First-principles data

r2SCAN+rVV10 run on amorphous Si3N4 surface bearing 4.3 fluorine atoms and 4.3 NH groups per square nanometer, etch step (*N)2SiF2 + CF4(g) → (*N)SiF3 + *N(CF3) (CF4 breaking the Si-N back bond; once the site has reacted with 1 HF), Si site with initial bond lengths Si-F 1.58, 1.58 Å and Si-N 1.72, 1.74 Å, breaking the 1.72 Å bond, 1.16 nm² cell (remark: its edge-sharing tetrahedra may be unusually reactive; one patch of a glass that a learned potential made; one site of one small amorphous model; the surface is metastable, as it has a lower form) finished: shift in the cell's outward dipole moment in the adsorbed-product state, referenced to the surface before the step = -0.19 e Å
r2SCAN+rVV10 run on Si(100)-(2×1), with one H on each dimer atom, etch step (*Si)2(*SiH)CF + HF(g) → (*Si)(*SiH)CHF + *SiF (HF breaking the C-Si back bond; C in place of the reacting Si atom), 1.18 nm² cell finished: Δμz per cell (TS − initial surface, z pointing out of the surface) = -0.08 e Å, Hirshfeld partial charge on the reacting silicon in the transition state = 0.14 e, Hirshfeld partial charge on the reacting carbon in the transition state = -0.11 e, Hirshfeld partial charge on the reacting fluorine in the transition state = -0.17 e, Hirshfeld partial charge on the reacting hydrogen in the transition state = 0.05 e, shift in the cell's outward dipole moment in the adsorbed-product state, referenced to the surface before the step = -0.01 e Å
r2SCAN+rVV10 run on low-cristobalite SiO2(101) carrying 4.9 single silanol (≡Si–OH) sites per nm², etch step (*O)3ZrF + HF(g) → (*O)2ZrF2···*OH (HF adding across the Zr-O back bond; Zr in place of the reacting Si atom), A_cell = 1.63 nm² finished: shift in the cell's outward dipole moment in the adsorbed-product state, referenced to the surface before the step = -0.19 e Å
r2SCAN+rVV10 run on (2×1)-reconstructed Si0.5Ge0.5(100) surface with each dimer atom terminated by one chlorine atom, etch step (*Ge)2(*SiCl)GeCl + Cl2(g) → (*Ge)2GeCl2 + *SiCl2 (Cl2 breaking the Ge-Si dimer bond), reacting Ge initially bonded to Cl (2.16 Å), Ge (2.44 Å), Ge (2.45 Å) and Si (2.47 Å), breaking the 2.47 Å bond, cell area 1.22 nm² (remark: one random arrangement of the alloy) finished: shift in the cell's outward dipole moment in the adsorbed-product state, referenced to the surface before the step = 0.00 e Å
r2SCAN+rVV10 run on otherwise H-covered AlN(0001), reaction NH2* + H* → NH3(g) (recombinative desorption) at two neighbouring top atoms (Al-NH2 and Al-H), H on three top atoms in four, 1.00 nm² cell (remark: the surface rearranged as it relaxed) finished: change in the supercell dipole moment along the outward surface normal from the pre-reaction surface to the TS = 0.05 e Å, difference in surface-normal dipole per cell, reacted surface without any gaseous product minus the step's starting surface (positive towards the vacuum) = -0.24 e Å